SiH$_2$I$_2$ adsorption on NH$_2$- and H-covered Si(100)-2×1, one NH$_2$ and one H per dimer, all NH$_2$ on the same side of the row, coverage 0.85 per nm², intact / r2SCAN+rVV10 (remark: at best metastable, as a reacted form is lower in r2SCAN+rVV10) / shortest interfacial Si-N bond, adsorbate Si to substrate N: 2.06 angstrom / length of the shortest N-H···I H-bond, measured from the surface H atom to the acceptor: 2.84 angstrom / largest change in I–Si bond distance upon adsorption: 0.205 angstrom / largest change in Si–H bond distance upon adsorption: 0.008 angstrom